First-principles data

## BaAg2ZnGe (barium silver zinc germanide) in Imm2
r²SCAN results
electronic density of states near the Fermi level (within about 0.4 eV): 0.330 states/eV per atom

## Ir3Si2 in P-3m1
HSE results
electronic density of states near the Fermi level (within about 0.4 eV): 0.167 states/eV per atom

## NiSiGe in P4/nmm, 1 + 1 superlattice
MVS results
electronic density of states near the Fermi level (within about 0.4 eV): 0.282 states/eV per atom

## Hf2Nb2C2SeS in P3m1, 2 + 2 superlattice
mBEEF results
electronic density of states near the Fermi level (within about 0.4 eV): 0.319 states/eV per atom

## ordered TiPdSi0.5Ge0.5 in P21/m, 2 + 2 superlattice
optB88-vdW results
remark: doubtful: the average over energy may be far from the value at the Fermi level itself, and can even change the other way
electronic density of states near the Fermi level (within about 0.4 eV): 0.481 states/eV per atom

## Pd in Im-3m
TPSS results
electronic density of states near the Fermi level (within about 0.4 eV): 1.235 states/eV per atom

## 1T-TiS2 in P-3m1
rVV10 results
electronic density of states near the Fermi level (within about 0.4 eV): 0.252 states/eV per atom

## intermetallic V5Cu in P4/mmm
DFT-LDA results
electronic density of states near the Fermi level (within about 0.4 eV): 1.282 states/eV per atom

## CoRu2Sb in P4/mmm
AM05 results
remark: not the ground state
electronic density of states near the Fermi level (within about 0.4 eV): 1.444 states/eV per atom
DOS spin polarization near EF: -34.39 %
max. atomic spin moment ms: 1.351 μB

## MgMnSe2 (magnesium manganese selenide) in P4/nmm, 2 + 2 superlattice
GGA-PBEsol results
remark: not the ground state
electronic density of states near the Fermi level (within about 0.4 eV): 0.219 states/eV per atom
DOS spin polarization near EF: -18.85 %
max. atomic spin moment ms: 4.375 μB

## InSnCu2 in P-3m1, 4 + 4 superlattice
DFT-LDA results
electronic density of states near the Fermi level (within about 0.4 eV): 0.360 states/eV per atom

## MoWAg2CuAl3 in Pm, 2 + 2 superlattice
GGA-PBEsol results
remark: doubtful: the average over energy may be far from the value at the Fermi level itself, and can even change the other way
electronic density of states near the Fermi level (within about 0.4 eV): 0.603 states/eV per atom

## ordered Ba0.5Sr0.5Ag2Pd in C2/m, 2 + 2 superlattice
vdW-DF2 results
remark: doubtful: differences from other cells or methods may come from unequal k-meshes, smearings or other settings
electronic density of states near the Fermi level (within about 0.4 eV): 0.353 states/eV per atom

## intermetallic Sc2NiRuGa2 in Pmma, 1 + 1 superlattice
HISS results
electronic density of states near the Fermi level (within about 0.4 eV): 0.422 states/eV per atom

## MoP (molybdenum phosphide) in P63/mmc
vdW-DF2 results
electronic density of states near the Fermi level (within about 0.4 eV): 0.434 states/eV per atom

## ordered TaZrInAl0.5Ga0.5 in P4mm, 3 + 3 superlattice
WC results
remark: doubtful: differences from other cells or methods may come from unequal k-meshes, smearings or other settings
electronic density of states near the Fermi level (within about 0.4 eV): 0.471 states/eV per atom